DFT results

At the harmonic transition-state theory on RPBE//rev-vdW-DF2 level, the surface reaction SiH3_ads → SiH2_ads + H_ads on single-crystal W(110) shows a lg(k_rev/s⁻¹) at 300 °C, site-normalised, unit coverages of 8.8.
According to CCSD(T)//ωB97X-D3(BJ), the NH2⁺ + InCl + 2e⁻ fragmentation channel of gas-phase InCl(NH2) under electron impact (remark: not checked against measurements) has a thermochemical threshold at 0 K of 12.01 eV.
At the rev-vdW-DF2 on r2SCAN+rVV10 geometries level, the reaction Al-O + NH3 → Al-NH2 + H-O of one molecule with one Al-O bond in HfAl2O5 in non-crystalline form (single typical site, bond length 1.79 Å, target Al coordination: 4 O, leaving O coordination: 1 Al and 2 Hf, angles to the bond at O: 120°, 128°) (remark: the same calculation in r2SCAN+rVV10 missed its lab check on reaction energies; a learned potential made the glass; other bonds change too; the search is unsure in glasses with a metal; the attacked bond doesn't fully break) shows an energy of the product minus that of the free molecule plus the empty glass of 1.83 eV.
At the DFT-r2SCAN level, NiAl (Pm-3m) (under a constant hydrostatic pressure of 4 GPa, in tension along [100], other stresses relaxed, stress and strain counted from the hydrostatic state) (remark: past the first instability in r2SCAN) shows a lateral strain in the [010] direction at 40% elongation of -10.8 %, a lateral strain in the [010] direction at 42.5% elongation of -11.0 %, a lateral strain in the [010] direction at 45% elongation of -11.2 %, a lateral strain in the [010] direction at 47.5% elongation of -11.3 %, a lateral strain in the [010] direction at 50% elongation of -11.4 % and a lateral strain in the [010] direction at 52.5% elongation of -11.6 %.
At the one-shot HSE06 on r2SCAN+rVV10 orbitals and geometries level, a free-standing (112) film of 8 cation layers cut from tetragonal (P42/nmc) Hf0.5Zr0.5O2 (indexed on a 3.6 × 3.6 × 5.2 Å cell, Hf and Zr in alternate planes, with 1 × (O replaced by NH) on each face per 37 Å² cell) (remark: not checked against measurements; it may have no barrier to the lower form; rough, as the bare film leaves this phase; only metastable) shows a substitution energy relative to the clean slab, per O replaced by NH, with NH3 as reactant and H2O as by-product (negative if exothermic) of 1.363 eV.
At the r2SCAN+rVV10 level, antipolar Pbca-HfO2 with 6.25% of the host cations replaced by calcium and 3.12% of the oxygen sites left vacant to compensate (unstressed, disorder represented by a single Hf30Ca2O62 quasirandom cell) (remark: not checked against measurements) shows a smallest of the three pseudocubic lattice parameters of 4.992 Å, an intermediate pseudocubic lattice constant of 5.087 Å and a longest pseudocubic lattice constant of 5.237 Å.
According to optB88-vdW//rev-vdW-DF2, CHNH adsorbed on the Si-terminated C54 TiSi2(111) surface (remark: the same calculation in rev-vdW-DF2 missed its lab check) has a formation energy relative to CH4(g), NH3(g) and H2(g) of 0.97 eV.
At the DFT-r2SCAN level, the recoil ejection of Si from the surface of bare (100) face of Si0.5Ge0.5 reconstructed into a p(2×2) pattern of tilted dimers (kick 25° from the outward normal at a random open azimuth to the Si atom, which has 3 Si-Ge bonds to the surface and lies 0.88 Å below the highest atom, 1.22 nm² cell at 0 K) shows a mean length of its Si-Ge bonds to the surface (before the kick) of 2.39 Å.
According to B2GP-PLYP-D3(BJ)//ωB97X-D3(BJ), the gas-phase dissociative ionization e⁻ + Rh(MeCp)(C4H6) → Rh(C4H6) + MeCp⁺ + 2 e⁻ (ligand: butadiene) (remark: not checked against measurements; a ground state's spin is unsure) has a thermochemical threshold at 0 K of 12.69 eV.
According to r2SCAN ΔSCF on r2SCAN+rVV10 geometries, an S atom (in C2H5S; bonded to C, and to Zr of the surface; accepting 2 H bonds from O) of reacted EtSH (split into C2H5S (on Zr) and H (on O)) on surface-hydroxylated m-ZrO2(-111) (4.5 OH_br/nm²) (θ = 0.75 nm⁻²) (remark: its lab check passed, but had no case like this; other products may be lower) has a S 2p3/2 binding energy (referenced to the vacuum level of the adsorbate-free surface, calibrated to one measured line) of 166.01 eV.
At the r2SCAN-D4//ωB97X-D3(BJ) level, the ClO2⁻ + O dissociation channel of electron attachment to an isolated ClO3 molecule (remark: not checked against measurements) shows a thermochemical threshold at 0 K of 0.01 eV.
At the r2SCAN + transition-state theory with r2SCAN vibrations level, interstitial Al in Mo3Al (Pm-3n) (remark: this method missed its lab check on diffusion in compounds) shows a log10 of the defect diffusion coefficient in cm²/s at 300 °C of -6.0.